Simulation summary

formula; space group; method; directionally averaged hole effective mass (harmonic mean) [m₀]
Ga3BP4; #115; TM; 0.248